Simulation summary

Calculations on CdS2O7 [C2] with r²SCAN yield a bulk modulus of 61 GPa.